| crystal | symmetry | method | volume [Å³/atom] |
|---|---|---|---|
| Pd1 Ru1 Sn2 Ta2 | I-42d | GGA-PBE | 20 |
| Al1 Fe1 Pd6 | Fm-3m | r²SCAN | 14 |
| HfCu | P21/m | GGA-PBE | 17 |
| Ba1 Cu2 Ge2 | P4/nmm | r²SCAN | 20 |
| Fe4 N3 | P-43m | r²SCAN | 11 |
| Pt1 Sb1 Te1 | P2_13 | r²SCAN | 24 |
| Ba4 Cd1 Ir5 | Pmmm | r²SCAN | 26 |
| Ba2 O6 Pa1 Sc1 | P4/mmm | r²SCAN | 16 |
| Al1 Co1 Zr1 | Cmcm | r²SCAN | 16 |
| In1 Pt2 | P6_3/mmc | GGA-PBE | 17 |
| Cl1 F3 Pd2 | Pmn2_1 | r²SCAN | 15 |
| Cl3 Lu1 | Pnma | r2SCAN+D4 | 24 |